| Formula | Symmetry | System | Method | Remark | Result |
|---|---|---|---|---|---|
| tetragonal BaMgAl3 | #119 | - | OFR2 | - | energy of formation -0.25 eV per atom |
| rhombohedral KAg2YCl6 | #148 | - | LDA | - | energy of formation -1.66 eV per atom |
| ZnCo2In | P4/mmm | - | r2SCAN | - | bulk modulus 166 GPa |
| tetragonal NaFeI4 | #82 | - | r²SCAN50 | - | calculated band gap 5.51 eV |
| hexagonal TiMoAl | #194 | - | PET-MAD-S 1.6 (machine-learned potential) | - | volume 15.6 Å³ per atom |
| hexagonal YTlSe2 | #194 | +1% biaxial strain in the (0001) plane | PBEsol | without LO-TO splitting | top optical phonon 220 cm⁻¹ |
| TiWCu | P4/nmm | +3.6% biaxial strain in the (110) plane | BEEF-vdW | - | calculated band gap 0.00 eV |
| orthorhombic MgZn2Se2Te | #36 | - | LDA | doubtful: it includes the strain energy of another functional's geometry | energy of formation -0.73 eV per atom |